Simulation summary

Q: What does RPBE at r2SCAN's lattice give for Ba on Hf's site next to interstitial H in monoclinic HfO2 in P21/c (charge -3, C1 symmetry) (remark: may depend on the cell's size and k-points)?
A: The defect bond length d_H-Hf (shortest) is 2.029 Å.

Q: What does rev-vdW-DF2 give for an ordered monolayer of the alcohol C18H38O (R-OH → RO* + H*, R = octadecyl, H* on a surface anion) on unmodified ZrO2(-111) in the monoclinic phase (remark: this kind of calculation missed its lab check; at one density or more, protons moved, so the layer isn't quite the equation's product)?
A: The coverage Γ with the lowest energy per adsorbed molecule (2.25 or 4.51) is 2.25 molecules/nm².

Task: estimate the HSE06 result for a vacancy on the Sn sublattice in cassiterite (stannic oxide) (charge -1, spin 1/2, about C1 symmetry, nucleus: Sn with 6 O at 2.01 to 2.39 Å, 2.39 Å from the atom with the most spin) (remark: the state is in doubt; the isotropic part lacks core polarization).
Answer: isotropic ¹¹⁹Sn hyperfine coupling constant A_iso 113 MHz and A_dip(¹¹⁹Sn) (A∥ = A_iso + 2A_dip) 1.43 MHz

Q: What does vdW-DF2 give for SiH3 on bare NiSi(010), Miller indices referred to the Pnma cell with b as the short axis (associative (non-dissociative) adsorption at 0.89 nm⁻²) (remark: the slab relaxes otherwise than in r2SCAN+rVV10; the thin slab distorts; the surface is metastable, as it has a lower form; at best metastable, as a reacted form is lower in r2SCAN+rVV10)?
A: The shortest Si–Si adsorbate–surface bond is 2.40 Å.

Q: What does DD-RSH-CAM give for a Ti atom occupying a Hf lattice site in ordered Hf0.5Zr0.5O2 in #65 (remark: this charge state isn't settled)?
A: The nearest-neighbour distance dNN of Ti (neighbour: O), charge +2 is 1.83 Å, the titanium displacement from the lattice site in the +2 charge state is 0.32 Å, the nearest-neighbour distance dNN of Ti (neighbour: O), charge +1 is 1.82 Å, the titanium displacement from the lattice site in the +1 charge state is 0.19 Å, the nearest-neighbour distance dNN of Ti (neighbour: O), charge 0 is 1.96 Å and the titanium displacement from the lattice site in the 0 charge state is 0.02 Å.

Task: estimate the optB88-vdW//rev-vdW-DF2 result for the H2O2* + Cl* → OOH* + HCl* step on the (111) surface of Rh (remark: not checked against measurements; a bond is so stretched that an adsorbate may be little more than its pieces).
Answer: reaction energy with each species adsorbed separately 1.19 eV

Task: estimate the binary-encounter-Bethe (BEB) theory on Hartree-Fock orbitals with an ωB97M-V threshold result for gaseous ZnEt(vinyl) (name: ethyl(vinyl)zinc) (remark: not checked against measurements).
Answer: total EI cross section (70 eV) 13.4 Å², total EI cross section (100 eV) 13.1 Å², total EI cross section (200 eV) 10.6 Å², total EI cross section (500 eV) 6.52 Å² and total EI cross section (1000 eV) 4.07 Å²

Task: estimate the transition-state theory on rev-vdW-DF2//r2SCAN+rVV10 result for MoO2Cl2 adsorbed on a full inhibitor layer of trimethoxy(propyl)silane (bound by Si(nPr)(OMe)3 → SiC6H15O3* + ½ H2; 1.8 per nm²), less one molecule per cell, on bare Pt(111) slab (1.67 nm² of surface per supercell) (remark: not checked against measurements; with estimated vibrations).
Answer: Arrhenius Ea for molecular desorption at 400 °C 1.43 eV, log10 of the molecular desorption rate constant in s⁻¹ at 250 °C 3.6, log10 of the molecular desorption rate constant in s⁻¹ at 400 °C 6.7 and log10 of the molecular desorption rate constant in s⁻¹ at 550 °C 8.6

Q: What does r2SCAN give for a Hf atom (bonded to 6 O at 2.04 to 2.25 Å; 2.0 Å from the defect's centre; 5.4 Å into the orthorhombic Hf0.5Zr0.5O2 from the electrode's outer plane that the polarization points away from) at an O vacancy (3.8 Å into the orthorhombic Hf0.5Zr0.5O2 from the electrode's outer plane that the polarization points away from) in a stack of orthorhombic Hf0.5Zr0.5O2 capacitor with TiN(111) electrodes and an excess of 5.6 oxygen atoms per nm² (remark: one small model of the interface; the oxide has a head-to-head domain wall)?
A: The Hf Bader charge (ground state) is 2.44 e.

Task: estimate the r2SCAN+rVV10 result for a surface Si atom (bonded to H, Si and Ge, and to C of the adsorbate; level with the adsorbate-free surface's top heavy atom) beside reacted AlEt3 (split into C4H10Al (on Ge) and C2H5 (on Si)) on (100)-oriented Si0.5Ge0.5 in the 2×1 dimer reconstruction with one chemisorbed H at every dimer atom (surface coverage 0.82 nm⁻²) (remark: one random arrangement of the alloy; other products may be lower).
Answer: d_Si-H 1.50 Å, bonded Si–Si distance 2.35 Å, d_Si-Ge 2.40 Å and Si–C(ads) bond length 1.91 Å

Q: What does optB88-vdW//rev-vdW-DF2 give for the reaction CCHCO* → CHC* + CO* on Ru(0001) (remark: not checked against measurements)?
A: The reaction energy with each species adsorbed separately is -0.56 eV.

Q: What does r2SCAN give for Al,Ge-codoped t-HfO2 (P42/nmc) with 12.5% Al and 6.25% Ge on the cation sublattice and 3.12% of O sites vacant for charge compensation (stress-free, Hf26Al4Ge2O62 SQS supercell, one configuration) (remark: not checked against measurements; the tetragonal cell is distorted, and is tetragonal only on average)?
A: The mean electronic dielectric constant is 4.44.

Q: What does PBE0-D3(BJ)//ωB97X-D3(BJ) give for the reactant-complex minimum on the gas-phase potential energy surface for the oxidative addition Pt(CH3)2(CO) + NH3 → PtH(CH3)2(NH2)(CO) (multiplicity: singlet) (remark: not checked against measurements)?
A: The ΔH(298 K) relative to separated reactants is -110.5 kJ/mol.

Q: What does r2SCAN+rVV10 give for the etch step (*N)SiF3 + FNO(g) → *N(NO) + SiF4(g) (FNO breaking the last Si-N back bond; once the site has reacted with 2 HF) on amorphous Si3N4 with 4.3 F and 4.3 NH per nm² (at the Si that starts bonded to F at 1.57, F at 1.58, F at 1.58 and N at 1.67 Å, whose 1.67 Å bond breaks, 1.16 nm² cell) (remark: its edge-sharing tetrahedra may be unusually reactive; one patch of a glass that a learned potential made; one site of one small amorphous model; the surface is metastable, as it has a lower form)?
A: The highest occupied orbital energy ε_HOMO of the slab relative to E_vac (post-step, any volatile product removed) is -6.36 eV, the E_LUMO of the reacted slab (E_vac = 0, any gas product removed) is -3.55 eV and the post-reaction outward dipole of the simulation cell minus that of the pre-reaction surface (any gas-phase product excluded) is -0.20 e Å.

Task: estimate the transition-state theory on ωB97M-V//r2SCAN+rVV10 result for the reaction W(CO)6 → W(CO)5* + CO (neutral ligand's displacement) on α-cristobalite SiO2(101) surface with a single-silanol density of 4.9 nm⁻² (slab model with a 1.63 nm² lateral cell) (remark: not checked against measurements).
Answer: log10 of the reaction rate per free site in s⁻¹ from the gas at 1 Torr and 100 °C -13.1, log10 of the reaction rate per free site in s⁻¹ from the gas at 1 Torr and 200 °C -10.2, log10 of the reaction rate per free site in s⁻¹ from the gas at 1 Torr and 300 °C -8.2, log10 of the reaction rate per free site in s⁻¹ from the gas at 1 Torr and 400 °C -6.8, log10 k (s⁻¹) for barrier crossing from the adsorbed state, 100 °C -7.9 and log10 k (s⁻¹) for barrier crossing from the adsorbed state, 200 °C -3.5

Q: What does r2SCAN on HSE06 geometries give for a F atom occupying a C lattice site in 4H-carborundum (4H polytype, charge 0, spin 1/2, on the quasi-cubic site of C, about Cs symmetry, nucleus: Si with 4 C at 1.89 to 1.90 Å, 2.65 Å from the atom with the most spin, mean of 2 alike)?
A: The atomic spin population (Voronoi partitioning) is 0.064 electrons.